We ran LDA on Ta2NbWC2 in P3m1 and found that its density of states within about 0.2 eV of the Fermi level is 0.328 states/eV per atom.